Calculations on La3Rh2In2Ga in Amm2, #38 with WC (remark: doubtful: it includes the strain energy of another functional's geometry) yield a mixing energy relative to La3Rh2In3 and La3Rh2Ga3 in the P-62m structure of 1.037 meV/atom.